r2SCAN run on PTi (space group #160) (remark: doubtful) finished: ω_p ∥ c = 1.478 eV, ρλ along the c-axis = 59.74 10⁻¹⁶ Ω m²
PBEsol run on CHf₂S (space group #166) (remark: doubtful) finished: ω_p ∥ c = 1.809 eV, ρλ along the c-axis = 64.47 10⁻¹⁶ Ω m²